DFT results

r2SCAN with half a core hole run on amorphous In-Ga-Zn oxide (In:Ga:Zn = 10:1:1), hydroxyl's O at interstitial H (charge +1) (remark: such values missed their lab check; a learned potential made the glass; some sites aren't minima in HSE06; some sites include a lasting rearrangement of the glass) finished: 1σ scatter of the O K-edge XAS center-of-gravity shift over 28 sites = 0.22 eV, O K-edge XAS centroid shift versus the same atom in the defect-free cell, averaged over 6 sites with 2 In neighbours = 1.51 eV, defect-induced shift of the O K-edge XANES centroid for the same atom (mean of the 7 sites with 2 In + 1 Zn coordination) = 1.48 eV, O K-edge XAS centroid shift versus the same atom in the defect-free cell, averaged over 13 sites with 3 In neighbours = 1.48 eV